Calculated properties

Task: estimate the r²SCAN result for As on Hf's site in monoclinic HfO2 (P21/c) (net spin 1 μB at charge -4 and 0 μB at charge -5) (remark: it has rearranged away from the named sites; one charge is never the lowest (negative U); the host also self-traps holes; such energies were too low in their lab check).
Answer: vertical PL energy, valence band hole captured by the defect at q = -5 3.00 eV